At the revTPSS level, Hf2ZrTiO8 in I-42m shows a computed E_gap of 3.40 eV. According to WC, C2 N3 V5 in R3̄m (pressurized to 8 GPa) has a computed E_gap of 0.00 eV. According to GW (G0W0 from PBEsol), B1 Ga1 O2 S1 in Ima2 (shear strain of +3.6% between the [010] and [001] directions) has a computed E_gap of 3.27 eV. At the r²SCAN level, Ag1 Li1 Nb1 Zr1 in Pmm2 (using the LiZrNbCu cell parameters) shows a computed E_gap of 0.00 eV. According to LDA, Mo4Se3Te5 in Pm (at 4 GPa) has a computed E_gap of 0.00 eV. According to r²SCAN, Ba4HfZrTi2O12 in Amm2 (-2% biaxial strain in the (100) plane) has a computed E_gap of 2.81 eV. According to HSEsol, Ba4 K1 O1 Sb3 in I4/mcm has a computed E_gap of 1.60 eV. According to PBE, ordered MnS₀.₅Se₀.₅ in P2₁/m has a computed E_gap of 0.60 eV.